DFT results

Cm₄TiO₄Se₄ (space group No. 12) / r²SCAN / density-of-states mass of conduction electrons 2.1 m0 / effective density of states in the conduction band at 300 K 7.7e+19 cm⁻³ / energy separation to the next conduction band of the same spin 0.72 eV / effective hole mass 1.0 m0 / mh* (DOS) 1.8 m0 / Nv at 300 K 6.1e+19 cm⁻³
Al1 In2 Ti5 (space group No. 139) / r²SCAN / intraband plasma frequency 2.18 eV / RMS Fermi velocity 1.88 ×10⁵ m/s / interconnect figure of merit ρλ 22.3 ×10⁻¹⁶ Ω m² / plasma frequency along the direction where it is lowest 1.30 eV / ħω_p (max) 2.50 eV / ρλ along the most favorable axis 17.7 ×10⁻¹⁶ Ω m²
Cu2 F8 La1 Tl1 (space group No. 97) / r2SCAN shifted to the HSE06 gap / static refractive index n(0) 1.61 / clamped-ion dielectric permittivity ε(∞) 2.59 / index of refraction n for 589 nm light 1.63 / double refraction at long wavelengths 0.020 / birefringence (λ = 589 nm) 0.023 / V-number 44
Al4 Fe2 Sc1 (space group No. 139) / r²SCAN / net magnetization 0.12 μ_B/atom
C₁₂H₁₀Cd₂N₁₆ (space group No. 2) / r2SCAN+rVV10 / bulk modulus K 17 GPa
Ge1 Ni1 Tb1 (space group No. 62) / r²SCAN / elastic modulus c44 78.0 GPa / elastic modulus c55 66.1 GPa / elastic modulus c66 60.5 GPa
Ga1 Sn6 Sr2 (space group No. 38) / r²SCAN / calculated band gap Eg 0.00 eV
Fr1 I6 K5 (space group No. 12) / r2SCAN+rVV10 / mean Bader effective charge QB of Fr 0.80 e / mean Bader effective charge QB of K 0.83 e / mean Bader effective charge QB of I -0.83 e
Al1 Ge1 Ni1 (space group No. 129) / r²SCAN / imaginary dielectric function ε2 (interband only) at 3 eV 16 / imaginary dielectric function ε2 (interband only) at 5 eV 12
Ba2 Mg1 O6 Pu1 (space group No. 225) / r²SCAN / valence-band separation Ev1 − Ev2 within the VBM spin channel 1.04 eV
Cu3 Mn1 Zr4 (space group No. 123) / r²SCAN / Vzz at the Mn nucleus -0.44 ×10²¹ V/m² / asymmetry parameter of the electric field gradient at Mn 0.00 / magnitude of CQ(Mn) 3.48 MHz / max. NQR freq. (Mn) 1.04 MHz
C2H8Co3O10S2 (space group P21/c) / r2SCAN+rVV10 / NN H–O separation 0.97 angstrom / NN H–C separation 1.09 angstrom / NN O–S separation 1.46 angstrom / NN Co–O separation 2.00 angstrom